YRhBi2 in P4/nmm, No. 129, (100) surface, 11.3 Å film
functional: BEEF-vdW
work function: 4.12 eV

In4Ga3Sb7 in R3, Se substituting for Sb (site 2 of 3), 1 in 14
functional: optB88-vdW
calculated gap between filled and empty levels: 0.000 eV